DFT results

At the rev-vdW-DF2 level, the step AlH(CH₃)Cl* → AlHCl* + CH₃* on the θ phase of CuAl₂, (101) facet, Al/Cu-terminated shows an Al–C distance in the transition state, breaking bond of 2.55 angstrom, a magnitude of the imaginary frequency at the transition state in the rigid-slab approximation of 95 1/cm, a net charge on the adsorbate at the saddle point (Bader partitioning) of -0.36 e and a change in forward activation energy on including zero-point energy of -0.04 eV.